First-principles data

compound	space group	theory	result
Al2TlIn2Sb5	No. 44	PET-OMat-S (machine-learned potential)	G_VRH 20.52 GPa; E_Hill 52.53 GPa; ν (Hill average) 0.280; longitudinal sound velocity vl (polycrystalline) 3.555 km s⁻¹; transverse elastic wave velocity in the polycrystal 1.965 km s⁻¹; Debye temperature (elastic) 200.7 K
SrZrPt2Zn2	P-3m1	PET-OMAD-S (machine-learned potential)	G_VRH 25.52 GPa; E_Hill 69.24 GPa; C11 152.3 GPa; C12 108.1 GPa; C13 42.37 GPa; C33 91.57 GPa